DFT results

[TM] BiNiSe [P2_13], (001) surface, 12.3 Å film: electronic density of states near the Fermi level (within about 0.2 eV) = 0.530 states/eV per atom
[r²SCAN+D3(BJ)-ATM+SOC] Mo5NbTa4 [P4/mmm], (110) surface, 4.5 Å film (remark: doubtful): electronic density of states near the Fermi level (within about 0.2 eV) = 1.298 states/eV per atom
[HSE06] MgNbZn2 [P4/mmm], (110) surface, 6.2 Å film (remark: doubtful): electronic density of states near the Fermi level (within about 0.2 eV) = 0.297 states/eV per atom
[PBEsol] Au4La [I4/mmm], (001) surface, 9.7 Å film: electronic density of states near the Fermi level (within about 0.2 eV) = 0.381 states/eV per atom